First-principles data

1. rhombohedral SnAl$_{2}$HgO$_{6}$ in R-3: GGA-PBEsol ε$_{s}$ 12.6
2. TaW3Mo in Fmm2: GGA-PBEsol average DOS within approximately ±0.4 eV of the Fermi level 0.471 states/eV per atom, Hill shear modulus 129.9 GPa, E$_{VRH}$ 339.2 GPa, Voigt-Reuss-Hill Poisson ratio ν$_{VRH}$ 0.305, isotropic aggregate V$_{P}$ 5.183 km s⁻¹, S-wave velocity of the polycrystalline material 2.744 km s⁻¹
3. orthorhombic ordered Hf$_{0.5}$Ti$_{0.5}$Se$_{2}$ in Imma: r²SCAN cell volume per atom 24.3 Å³ per atom
4. orthorhombic copper germanate, S dopant on an O site (3-fold site), on 1 of 18 sublattice sites: rVV10+U (remark: not the ground state) net magnetic moment of the simulation cell (spin only) 6 μB, largest local magnetic moment (spin contribution) 0.718 μB
5. rhombohedral Ta$_{5}$TiC$_{3}$ in R3, Zr dopant on a Ta site (site 2 of 3), on 1 of 20 sublattice sites: r²SCAN average DOS within approximately ±0.4 eV of the Fermi level 0.489 states/eV per atom
6. orthorhombic MoTaSi in Pnma, (100) surface, 10.2 Å slab: optB86b-vdW theoretical band gap E$_{g}$ 0.00 eV
7. triclinic Fe$_{2}$Cs$_{2}$TeI$_{7}$ in P1, close dopant pair: WC (remark: not the ground state; doubtful: it includes the strain energy of another functional's geometry) binding energy E$_{b}$ of the defect pair (negative for attraction) -0.811 eV
8. monoclinic Mo$_{4}$W$_{2}$Ta$_{2}$Ti in C2/m, (100) surface, 12.8 Å slab: vdW-DF (remark: doubtful: it includes the strain energy of another functional's geometry) surface formation energy 3.01 J/m2
9. orthorhombic PtTiGe$_{2}$ in Pmc2$_{1}$: PET-OMAD-S (machine-learned potential) (remark: doubtful: it relaxed to a cell whose proportions differ from the given one's by over 8%) formation enthalpy -0.52 eV atom⁻¹
10. monoclinic Ti$_{2}$TaHfSe$_{8}$ in Cm, nanosheet, 1-layer: r2SCAN+SOC theoretical band gap E$_{g}$ 0.00 eV
11. tetragonal cadmium silicon arsenide in P-4m2, In dopant on a Si site, on 1 of 8 sublattice sites: r2SCAN+D4 average DOS within approximately ±0.4 eV of the Fermi level 0.247 states/eV per atom
12. hexagonal Co$_{5}$Fe in P-62m, Zn dopant on a Co site (next to 10 Co and 2 Fe), on 1 of 30 sublattice sites: GGA-PBEsol length of lattice vector a 4.272 Å, unit cell dimension c 4.011 Å, mean dopant-site bond length (CN = 12) 2.493 Å, per-atom volume change ΔV/V$_{0}$ 0.588 %